Computed values

| Formula | Space group | System | Theory | VBM depth below vacuum [eV] |
|---|---|---|---|---|
| (11-20) rhombohedral GeTe surface | - | 4.2 Å thick film | DFT (PBE) | 4.60 |
| (100) ordered Sn0.5Si0.5O2 surface | P-42_1m | 4.5 Å thick film | r2SCAN meta-GGA | 8.34 |